Calculated properties

At the r²SCAN level, a (1 1 0)-oriented Ba$_{3}$Ta$_{4}$ReO$_{15}$ surface (#127) shows a work function of 1.9 eV.
According to r²SCAN, the (103) surface of MnCoGa2 (P4/mmm) has a work function of 4.4 eV.
At the GGA-PBEsol level, a (0 4 1)-oriented Ti$_{4}$O surface (#64) shows a work function of 4.0 eV.
According to r²SCAN, a (1 0 1)-oriented MnCu surface (#123) has a work function of 4.5 eV.
According to r²SCAN, a (1 1 0)-oriented YPtIn surface (#62) has a work function of 3.7 eV.
At the r²SCAN level, a (1 0 0)-oriented Zr$_{4}$MnSi surface (#124) shows a work function of 4.0 eV.
At the r²SCAN level, the (10-14) surface of TiWC2 (R-3m) shows a work function of 3.8 eV.
At the r²SCAN level, a (1 0 1)-oriented Ti$_{4}$MnGa$_{3}$ surface (#123) shows a work function of 4.1 eV.
At the r²SCAN level, the (110) surface of ScPd2Ga (Fm-3m) shows a work function of 4.0 eV.
According to r²SCAN, a (1 2 1)-oriented Cr$_{5}$PdGa$_{6}$ surface (#71) has a work function of 4.4 eV.
According to r²SCAN, a (1 0 9)-oriented Fe$_{6}$CoPt$_{2}$ surface (#139) has a work function of 4.8 eV.
According to r²SCAN, a (0 0 1)-oriented Fe$_{5}$AlB$_{2}$ surface (#140) has a work function of 4.1 eV.
According to r2SCAN+rVV10, a (1 0 1)-oriented Ti$_{2}$CrCoAs$_{2}$ surface (#11) has a work function of 4.1 eV.
According to GGA-PBEsol, a (1 0 0)-oriented rock-salt YAs surface has a work function of 4.1 eV.
At the r²SCAN level, a (0 2 3)-oriented Ti$_{4}$ZnN$_{2}$ surface (#63) shows a work function of 3.6 eV.
According to r²SCAN, the (113) surface of Mn2Cu (Fmmm) has a work function of 4.5 eV.